DFT (r2SCAN) predicts that a Zr8C2N3(310) slab (space group C2/m, No. 12) has a surface energy γ of 2.18 J/m2.